We ran DFT (r2SCAN) on Mo2Ir (space group I4/mmm) and found that its phonon resistivity ρph perpendicular to c at room temperature is 9.926 μΩ·cm, its ρc (phonon-limited, 300 K) is 16.66 μΩ·cm, its dimensionless electron–phonon coupling λel-ph is 0.416 and its average distance an electron travels between collisions at room temperature is 9.325 nm.
When ε-Ti2N (space group P4_2/mnm) is calculated with DFT-PBEsol, the phonon resistivity ρph perpendicular to c at room temperature is 31.57 μΩ·cm, the ρc (phonon-limited, 300 K) is 12.04 μΩ·cm, the dimensionless electron–phonon coupling λel-ph is 0.311 and the average distance an electron travels between collisions at room temperature is 6.474 nm.
When MgAg6Al (space group P-6m2) is calculated with DFT (r2SCAN), the phonon resistivity ρph perpendicular to c at room temperature is 7.671 μΩ·cm, the ρc (phonon-limited, 300 K) is 5.108 μΩ·cm, the dimensionless electron–phonon coupling λel-ph is 0.302 and the average distance an electron travels between collisions at room temperature is 18.68 nm.
When ordered In0.5Ga0.5Te (space group P4/mmm) (at a pressure of 6 GPa) is calculated with DFT-PBEsol, the phonon resistivity ρph perpendicular to c at room temperature is 15.07 μΩ·cm, the ρc (phonon-limited, 300 K) is 13.62 μΩ·cm, the dimensionless electron–phonon coupling λel-ph is 0.562 and the average distance an electron travels between collisions at room temperature is 9.719 nm.
When BaMgGa3 (space group I-4m2) is calculated with DFT (r2SCAN), the phonon resistivity ρph perpendicular to c at room temperature is 28.68 μΩ·cm, the ρc (phonon-limited, 300 K) is 50.86 μΩ·cm, the dimensionless electron–phonon coupling λel-ph is 0.533 and the average distance an electron travels between collisions at room temperature is 6.695 nm.
When ordered Ba0.5Sr0.5TaO3 (space group P4/mmm) is calculated with DFT (r2SCAN), the phonon resistivity ρph perpendicular to c at room temperature is 9.955 μΩ·cm, the ρc (phonon-limited, 300 K) is 9.839 μΩ·cm, the dimensionless electron–phonon coupling λel-ph is 0.236 and the average distance an electron travels between collisions at room temperature is 15.51 nm.
We ran DFT (r2SCAN) on Hf2Nb2Zn (space group I4/mmm) and found that its phonon resistivity ρph perpendicular to c at room temperature is 29.70 μΩ·cm, its ρc (phonon-limited, 300 K) is 85.88 μΩ·cm, its dimensionless electron–phonon coupling λel-ph is 0.921 and its average distance an electron travels between collisions at room temperature is 2.440 nm.
We ran DFT (r2SCAN) on TaAg (space group P4/mmm) and found that its phonon resistivity ρph perpendicular to c at room temperature is 12.90 μΩ·cm, its ρc (phonon-limited, 300 K) is 28.06 μΩ·cm, its dimensionless electron–phonon coupling λel-ph is 0.630 and its average distance an electron travels between collisions at room temperature is 4.984 nm.